r2SCAN run on rhombohedral VNbMnMgO6 (R3, No. 146) finished: ΔEf = -2.7 eV per atom
r2SCAN+rVV10 run on tetragonal BeMgF4 (I-4, No. 82) finished: ΔEf = -3.6 eV per atom
r2SCAN run on cubic osmium ditelluride (Pa-3, No. 205) finished: ΔEf = -0.1 eV per atom
r2SCAN run on orthorhombic TlCs2F5 (Cmcm, No. 63) finished: ΔEf = -2.5 eV per atom
r2SCAN run on cubic NbZrF6 (Fm-3m, No. 225) finished: ΔEf = -3.4 eV per atom
r2SCAN run on WMoC (Pna21) finished: ΔEf = -0.1 eV per atom
r2SCAN+rVV10 run on Rb2LiAlF6 (Fm-3m) finished: ΔEf = -3.5 eV per atom
r2SCANh run on CaGaGeH (P3m1) finished: ΔEf = -0.5 eV per atom
r2SCAN+U run on orthorhombic Fe2AgOF5 (Pmma, No. 51) finished: ΔEf = -2.1 eV per atom
r2SCAN+U run on KBa2CoO4 (C2/c) finished: ΔEf = -2.1 eV per atom
r2SCAN run on CaFe2O4-type Gd2BaO4 finished: ΔEf = -3.5 eV per atom
r2SCAN+rVV10 run on orthorhombic iron diantimonide (Pnnm, No. 58), no spin finished: ΔEf = 0.1 eV per atom [experiment: FeSb2 (Pnnm): formation enthalpy -15.1 kJ/mol (298 K)]
r2SCAN run on Ni3InAlSe2 (R-3m) finished: ΔEf = -0.3 eV per atom
r2SCAN run on CdMnRhO4 (Imma) finished: ΔEf = -1.4 eV per atom
PBE run on SrNi5As3 (Cmcm) finished: ΔEf = -0.5 eV per atom
r2SCAN+rVV10 run on tetragonal thallium indium diselenide (I4/mcm, No. 140) finished: ΔEf = -0.7 eV per atom
PBE run on tetragonal CoKO2 (P4/nmm, No. 129) finished: ΔEf = -1.2 eV per atom
r2SCAN run on tetragonal RuNb finished: ΔEf = -0.2 eV per atom
r2SCAN run on ZrW2 (P63/mmc), no spin finished: ΔEf = -0.1 eV per atom
r2SCAN+D4 run on orthorhombic tungsten trioxide (P2_12_12_1, No. 19) finished: ΔEf = -2.3 eV per atom [experiment: WO3 (P21/c): formation enthalpy -195.7 kcal/mol, or -2.122 eV/atom (298 K)]
r2SCAN run on GaBP2O8 (I-4) finished: ΔEf = -2.4 eV per atom
r2SCAN+rVV10 run on Rb2CrBr4 (Cmce) finished: ΔEf = -1.6 eV per atom
r2SCAN+rVV10 run on MnInO3 (Pnma) finished: ΔEf = -2.0 eV per atom
r2SCAN run on ZrNiB2 (Pnma) finished: ΔEf = -0.8 eV per atom
PBE run on eta2-AlCu (C2/m, No. 12) finished: ΔEf = -0.2 eV per atom [experiment: formation enthalpy -39.9 kJ/mol (η2)]
r2SCAN run on tetragonal PbCaS2 (P4/nmm, No. 129) finished: ΔEf = -1.5 eV per atom
r2SCAN+U run on NiMn2F6 (C2/c) finished: ΔEf = -2.7 eV per atom
r2SCAN+rVV10 run on cubic Tl3SO4F (Fm-3m, No. 225) finished: ΔEf = -1.5 eV per atom
r2SCAN run on La2Pd2Pb (P4/mbm) finished: ΔEf = -0.9 eV per atom
r2SCAN run on cubic Sn3Ru3As4 (Im-3m, No. 229) finished: ΔEf = -0.2 eV per atom
r2SCAN+rVV10 run on monoclinic PbO4H4 (P2_1, No. 4), no spin finished: ΔEf = -1.0 eV per atom
r2SCAN run on monoclinic CrMnCs2S4 (C2, No. 5) finished: ΔEf = -1.2 eV per atom